CsBr (Fm-3m), on the lattice of CsCl by r2SCAN -> electron effective mass 0.36 electron masses
B2 IrAl (No. 221), 8 GPa by optB88-vdW -> volume 13 Å³ per atom